When GaBNSb (Pmc21) is calculated with DFT (PBEsol), the min. optical phonon freq. at Γ (imag. as negative) is -103.4 cm^-1. We ran DFT (PBEsol) on orthorhombic Cd₂Al₂O₅ (Ima2) (on the lattice of Ca2Al2O5) and found that its min. optical phonon freq. at Γ (imag. as negative) is -151.9 cm^-1. We ran r2SCAN meta-GGA on cubic MnCoNiAl (F4̄3m) and found that its min. optical phonon freq. at Γ (imag. as negative) is 240.4 cm^-1. We ran DFT (PBEsol) on monoclinic In₂O₃ (C2/m) and found that its min. optical phonon freq. at Γ (imag. as negative) is 63.60 cm^-1. We ran DFT (PBEsol) on rhombohedral LiMgSeI (R3m) and found that its min. optical phonon freq. at Γ (imag. as negative) is 37.50 cm^-1, its average high-frequency dielectric constant is 4.060, its average κ_L at 300 K is 4.398 W/(m·K), its in-plane (⊥ c) lattice thermal conductivity at 300 K is 5.172 W/(m·K), its c-axis component of the lattice thermal conductivity tensor at 300 K is 2.848 W/(m·K) and its lattice thermal conductivity (κ_xx + κ_yy + κ_zz)/3 at 300 K with one isotope per element is 4.477 W/(m·K). In the lab, GaN (P63mc) shows a thermal conductivity of 200 W/(m K) (single crystal, 1e+18 carriers per cm³, in the basal plane, 298 K, n-type, laser flash) and a thermal conductivity of 2 W/(cm K) (single crystal, 1e+18 carriers per cm³, along c, 298 K, n-type, laser flash). In the lab, GaN (P63mc) at ambient pressure shows a thermal conductivity of 2.4 W/(cm K). When tetragonal GaN (P4₂/mnm) (at 8 GPa) is calculated with DFT (PBEsol), the min. optical phonon freq. at Γ (imag. as negative) is 61.37 cm^-1, the average κ_L at 300 K is 146.0 W/(m·K), the in-plane (⊥ c) lattice thermal conductivity at 300 K is 130.7 W/(m·K), the c-axis component of the lattice thermal conductivity tensor at 300 K is 176.6 W/(m·K) and the lattice thermal conductivity (κ_xx + κ_yy + κ_zz)/3 at 300 K with one isotope per element is 158.8 W/(m·K). When monoclinic ZrScRh₁₀ (C2/m) (-0.75% uniaxial strain along [100]) is calculated with r2SCAN meta-GGA, the min. optical phonon freq. at Γ (imag. as negative) is 90.12 cm^-1. When monoclinic Cd₃Zn₃S₂Te₄ (Cm) (+1% biaxial strain in the (001) plane) is calculated with PET-OMAD-S (machine-learned potential), the min. optical phonon freq. at Γ (imag. as negative) is 22.83 cm^-1.